Calculated properties

Task: estimate the PBEsol result for rhombohedral cesium iridium sulfide (CsIrS2) [R3m].
Answer: B0 78 GPa

Task: estimate the PET-MAD-S 1.6 (machine-learned potential) result for monoclinic InAlHg4Sr2Si2 [C2].
Answer: B0 51 GPa

Q: What does SevenNet-0 (machine-learned potential) give for Hg2SnSiAs4 [I-42m]?
A: The B0 is 48 GPa.

Q: What does rigid-ion Morse (force field) give for CaAl2TiO6 [R-3]?
A: The B0 is 129 GPa.

Task: estimate the PBEsol result for trigonal intermetallic NbTiMo4 [P3m1].
Answer: B0 234 GPa

Q: What does PET-OMat-S (machine-learned potential) give for trigonal strontium magnesium gold silicide (SrMgAu2Si2) [P-3m1]?
A: The B0 is 70 GPa.

Q: What does SevenNet-0 (machine-learned potential) give for orthorhombic NiPtGeSi [Pmc21]?
A: The B0 is 143 GPa.

Task: estimate the PBEsol result for Zr2HfN [P63/mmc].
Answer: B0 141 GPa

Task: estimate the PBEsol result for SrYPt2Zn2 [P-3m1].
Answer: B0 75 GPa

Q: What does PBEsol give for tetragonal intermetallic SrCa3Ga2 [P4mm]?
A: The B0 is 27 GPa.

Q: What does MACE-MPA-0 (machine-learned potential) give for tetragonal AgLaOSe [P4/nmm]?
A: The B0 is 68 GPa.

Task: estimate the PBEsol result for trigonal intermetallic Ru7Al2 [P-3m1].
Answer: B0 265 GPa

Q: What does PBEsol give for monoclinic GaIn2Cd3Sb3S3 [Cm]?
A: The B0 is 50 GPa.

Task: estimate the PBEsol result for cubic intermetallic LiNbRhTl [F-43m].
Answer: B0 151 GPa

Q: What does PBEsol give for hexagonal intermetallic V2Ru3Ir3 [P-6m2]?
A: The B0 is 332 GPa.

Q: What does PET-OMat-S (machine-learned potential) give for tetragonal RbCs3N6Br2 [P4]?
A: The B0 is 14 GPa.

Task: estimate the PBEsol result for cubic strontium hafnium fluoride (SrHfF6) [Fm-3m].
Answer: B0 52 GPa

Q: What does PBEsol give for monoclinic cesium rubidium gallium fluoride (Cs2RbGaF6) [C2/m]?
A: The B0 is 37 GPa.

Task: estimate the MACE-MPA-0 (machine-learned potential) result for CdAg2SnTe4 [I-42m].
Answer: B0 33 GPa

Task: estimate the PBEsol result for tetragonal lithium calcium nitride (Li4CaN2) [I41/amd].
Answer: B0 62 GPa

Q: What does PBEsol give for TiCu2Ga [F-43m]?
A: The B0 is 145 GPa.

Q: What does PET-MAD-S 1.6 (machine-learned potential) give for monoclinic magnesium cadmium mercury selenide (MgCdHg2Se4) [Pm]?
A: The B0 is 47 GPa.

Task: estimate the r²SCAN result for rhombohedral lutetium carbide (Lu5C) [R-3m].
Answer: B0 55 GPa

Task: estimate the PBEsol result for Sr2CaSbBrCl2 [P4/mmm].
Answer: B0 31 GPa